Computed values

formula & space group & system & method & remark & result \\
\hline
In3Ga2AlAs6 & C2 & - & HSE06 & - & theoretical widest gap near the Fermi level 0.906 eV; theoretical gap between filled and empty levels 0.906 eV \\
TiV2Se6 & - & neutral antisite titanium on the vanadium sublattice in a sheet, 27-atom cell, μi = μi(pure element) & SevenNet-0 (machine-learned potential) & - & formation energy -1.36 eV \\
Pd4Ag & R-3m & neutral Pd vacancy (next to 3 Ag and 9 Pd), 35-atom cell & r2SCAN & - & mean outward shift of the defect site's first shell of neighbours -0.036 Å; largest shift of a host atom 0.057 Å \\
Hf3VC4 & Pm-3m & substitutional zirconium impurity at the hafnium site, sublattice concentration 1/12 & PBEsol & - & density of states within about 0.4 eV of the Fermi level 0.354 states/eV per atom \\
NaLiSeO4 & I-4 & - & SevenNet-0 (machine-learned potential) & - & shear modulus (Hill average) 11.14 GPa; Young's modulus (Hill average) 29.85 GPa; elastic constant C11 45.83 GPa; elastic constant C12 22.87 GPa; elastic constant C13 26.15 GPa; elastic constant C33 37.92 GPa \\
ScGe2 (scandium digermanide) & Cmcm & substitutional arsenic impurity at the germanium site (next to 2 Ge and 6 Sc), sublattice concentration 1/36 & AM05 & doubtful: it includes the strain energy of another functional's geometry & substitution energy -0.51 eV \\
Ta2WGe6 & C222 & substitutional gallium impurity at the germanium site (next to 5 Ge, 2 Ta and 3 W), sublattice concentration 1/24 & HSE06 & doubtful: it includes the strain energy of another functional's geometry & substitution energy -0.45 eV \\
Mg4NiO5 & C2/m & - & SevenNet-l3i5+D3(BJ) (machine-learned potential) & - & volume 9.2 Å³ per atom \\
CaCu2Si & R-3m & - & PET-OMAD-S (machine-learned potential) & - & volume 17.5 Å³ per atom \\
MnGeSe4 & P2/m & - & TASK & - & magnetic moment 0.48 μB per atom \\
HfCoSi3 & Cmmm & (100) facet, 5.7 Å thin film & r2SCAN & - & density of states within about 0.2 eV of the Fermi level 0.635 states/eV per atom \\
Sc3ZrSn2 & P-4m2 & neutral antisite scandium on the zirconium sublattice, 24-atom cell, μi = μi(pure element) & PBEsol & - & formation energy -0.16 eV \\
CeNi2Si2 & I4/mmm & (100) surface, 8.0 Å film & PBEsol & - & work function 3.88 eV \\
1T-hafnium ditelluride & - & substitutional nickel impurity at the hafnium site, sublattice concentration 1/9 & r2SCAN+rVV10 & - & density of states within about 0.4 eV of the Fermi level 0.298 states/eV per atom \\
In2GaBAs4 & Pmm2 & neutral antisite gallium on the boron sublattice, supercell size: 32 atoms & TPSSh & - & theoretical widest gap near the Fermi level 0.589 eV; theoretical gap between filled and empty levels 0.589 eV \\
Ru2NiCuAl2 & P4mm & neutral missing ruthenium atom (next to 8 Al, 1 Ni and 5 Ru), supercell size: 24 atoms & PBEsol & - & density of states within about 0.4 eV of the Fermi level 0.861 states/eV per atom \\